monoclinic Tl2CeInCl6 (thallium cerium indium chloride) (space group P2_1/c, No. 14) by r2SCAN+U -> closest Ce–Cl contact distance 2.77 angstrom, closest Tl–Cl contact distance 3.13 angstrom, closest In–Cl contact distance 3.14 angstrom
triclinic Ag-Ga-Al compound AgGa6Al (space group P-1, No. 2) by r2SCAN -> NN Ga–Ga separation 2.57 angstrom, closest Ga–Al contact distance 2.59 angstrom, closest Ag–Ga contact distance 2.67 angstrom
Sr3Zn8Al3 (space group Immm) by r2SCAN -> NN Zn–Zn separation 2.60 angstrom, closest Zn–Al contact distance 2.63 angstrom, closest Sr–Zn contact distance 3.15 angstrom
monoclinic Sr6Bi2PSe (space group P2_1/c, No. 14) by r2SCAN+rVV10 -> closest Sr–P contact distance 2.93 angstrom, closest Sr–Se contact distance 3.03 angstrom, closest Sr–Bi contact distance 3.37 angstrom
monoclinic Ba-Ni-Au compound Ba6NiAu3 (space group P2_1/c, No. 14) by r2SCAN -> closest Ba–Ni contact distance 2.99 angstrom, closest Ba–Au contact distance 3.18 angstrom
orthorhombic BaCaZnSe3 (barium calcium zinc selenide) (space group Cmcm, No. 63) by r2SCAN+rVV10 -> closest Zn–Se contact distance 2.43 angstrom, closest Ca–Se contact distance 2.89 angstrom, closest Ba–Se contact distance 3.29 angstrom
TlBaNbSe4 (space group P21/m) by r2SCAN+rVV10 -> closest Nb–Se contact distance 2.39 angstrom, closest Ba–Se contact distance 3.27 angstrom, closest Tl–Se contact distance 3.35 angstrom
Ti7Bi4 (space group C2/m) by r2SCAN -> closest Ti–Bi contact distance 2.79 angstrom, NN Ti–Ti separation 2.79 angstrom
orthorhombic BaZnSe2 (barium zinc selenide) (space group Pnma, No. 62) by r2SCAN+rVV10 -> closest Zn–Se contact distance 2.35 angstrom, closest Ba–Se contact distance 3.21 angstrom
orthorhombic La-Y-Rh compound LaY2Rh (space group Pnma, No. 62) by r2SCAN -> closest La–Rh contact distance 2.65 angstrom, closest Y–Rh contact distance 2.88 angstrom
orthorhombic Sc2GeSb (space group Cmcm, No. 63) by r2SCAN -> NN Ge–Ge separation 2.73 angstrom, closest Sc–Sb contact distance 2.83 angstrom
monoclinic Cs2PuO2F4 (space group C2/m, No. 12) by r2SCAN -> closest Pu–O contact distance 1.77 angstrom, closest Pu–F contact distance 2.20 angstrom, closest Cs–F contact distance 3.05 angstrom
MoFeNiPt (space group I-4m2) by r2SCAN -> closest Mo–Fe contact distance 2.60 angstrom, closest Ni–Pt contact distance 2.60 angstrom
orthorhombic V-Rh-Cu compound V3Rh4Cu (space group Pmma, No. 51) by r2SCAN -> closest V–Rh contact distance 2.54 angstrom, closest Rh–Cu contact distance 2.60 angstrom
LaRhSb (space group Pnma) by r2SCAN -> closest Rh–Sb contact distance 2.72 angstrom, closest La–Rh contact distance 3.14 angstrom
rhombohedral Rh-Pd-Pt compound RhPd6Pt12 (space group R-3, No. 148) by r2SCAN -> NN Pt–Pt separation 2.75 angstrom, closest Pd–Pt contact distance 2.76 angstrom, closest Rh–Pt contact distance 2.76 angstrom
cubic Rb2AgYbCl6 (rubidium silver ytterbium chloride) (space group Fm-3m, No. 225) by r2SCAN+rVV10 -> closest Yb–Cl contact distance 2.58 angstrom, closest Ag–Cl contact distance 2.65 angstrom, closest Rb–Cl contact distance 3.70 angstrom
tetragonal Ba-Au-In compound BaAu4In3 (space group P4/mmm, No. 123) by r2SCAN -> closest Au–In contact distance 2.74 angstrom, closest Ba–Au contact distance 3.57 angstrom
K2SrGeO4 (space group I-4) by r2SCAN -> closest Ge–O contact distance 1.77 angstrom, closest Sr–O contact distance 2.37 angstrom, closest K–O contact distance 2.60 angstrom
Nb4V2Mo3 (space group P-3m1) by r2SCAN -> closest V–Mo contact distance 2.66 angstrom, closest Nb–Mo contact distance 2.73 angstrom
pyrochlore La2Ce2O7 by r2SCAN -> closest Ce–O contact distance 2.24 angstrom, closest La–O contact distance 2.42 angstrom
hexagonal CoAlAm3S7 (cobalt aluminum americium sulfide) (space group P6_3, No. 173) by r2SCAN -> closest Al–S contact distance 2.22 angstrom, closest Co–S contact distance 2.32 angstrom, closest Am–S contact distance 2.80 angstrom
monoclinic K3GeTe3 (space group C2/c, No. 15) by r2SCAN+rVV10 -> NN Ge–Ge separation 2.49 angstrom, closest Ge–Te contact distance 2.57 angstrom, closest K–Te contact distance 3.41 angstrom
PdSe2O5 (space group C2/c) by r2SCAN+rVV10 -> closest Se–O contact distance 1.68 angstrom, closest Pd–O contact distance 2.02 angstrom